At the LDA level, a two-dimensional crystal of VAsBr (2L, θ = 180°, As atop V) shows a D(E) averaged from about 0.2 eV below to about 0.2 eV above E$_F$ of 0.967 states/eV per atom, an electron spin polarization in an energy window around E$_F$ of -13.83 % and a largest local magnetic moment (spin contribution) of 0.510 μ_B.
According to PBE+D3(BJ), a two-dimensional crystal of MoSe$_2$ (bilayer, 0° twist, Se atop Se) has an EA of 3.88 eV.